DFT (LDA) gives Sc substituting for Al in AlN [P42/mnm] (1 in 32) (remark: doubtful: it includes the strain energy of another functional's geometry) a substitution energy of 0.0 eV.

hybrid DFT (HSE06) predicts that a Ge substitutional on P (Ge_P) in Ag₂CuPS₄ [I-4] (1 in every 4 substituted) (remark: doubtful: it includes the strain energy of another functional's geometry) has a substitution energy of 0.7 eV.

PET-OMat-S (machine-learned potential) predicts that Al substituting for B in TaMo2B2 [P4/mbm] (1 in 12) has a substitution energy of 1.8 eV.

LAK predicts that a Ge substitutional on P (Ge_P) (next to 4 Ga) in In₂Ga₄P₅As [R3] (1 in every 10 substituted) (remark: doubtful: it includes the strain energy of another functional's geometry) has a substitution energy of 1.6 eV.

PET-OMAD-S (machine-learned potential) gives a Mg substitutional on Cu (Mg_Cu) in B2 PdCu (1 in every 16 substituted) a substitution energy of -1.5 eV.

BEEF-vdW predicts that a Hf substitutional on Fe (Hf_Fe) in R-phase BiFeO₃ (1 in every 6 substituted) (remark: doubtful: it includes the strain energy of another functional's geometry) has a substitution energy of -5.7 eV.

SevenNet-l3i5 (machine-learned potential) gives P substituting for N in Sc2TiSnN [P4/mmm] (1 in 6) a substitution energy of 2.1 eV.

hybrid DFT (HSE06) predicts that W substituting for Al in B2 RuAl [Pm-3m] (1 in 16) has a substitution energy of -0.2 eV.

TPSS predicts that Sn substituting for Se in 1T-TiSe2 [P-3m1] (1 in 18) (remark: doubtful: it includes the strain energy of another functional's geometry) has a substitution energy of 1.8 eV.

TM gives a Li substitutional on W (Li_W) in WAs₂ [C2/m] (1 in every 12 substituted) (remark: doubtful: it includes the strain energy of another functional's geometry) a substitution energy of -0.3 eV.

DFT (r2SCAN) gives a Si substitutional on P (Si_P) (next to 4 In) in InGaP₂ [P-4m2] (1 in every 12 substituted) a substitution energy of 1.8 eV.

DFT (PBEsol) predicts that a Cd substitutional on Sn (Cd_Sn) in Ba₅Al₅Sn [P-6m2] (1 in every 4 substituted) has a substitution energy of 1.5 eV.

r2SCAN+D3(BJ)+SOC predicts that Hg substituting for Zn (site 2 of 2) in beta-ZnP2 [P21/c] (1 in 16) (remark: doubtful: the cell isn't fully relaxed) has a substitution energy of 0.9 eV.

DFT (PBEsol) gives a Cd substitutional on Al (Cd_Al) in Cs₂LiAlCl₆ [Fm-3m] (1 in every 4 substituted) a substitution energy of 3.6 eV.

hybrid DFT (HSE06) predicts that a Ge substitutional on Al (Ge_Al) (site 2 of 7) in Al₇P₃As₄ [R3m] (1 in every 21 substituted) (remark: doubtful: it includes the strain energy of another functional's geometry) has a substitution energy of 2.3 eV.

DFT (PBEsol) predicts that an Ir substitutional on Cu (Ir_Cu) in chalcopyrite CuAlTe₂ (1 in every 8 substituted) (remark: doubtful) has a substitution energy of 2.1 eV.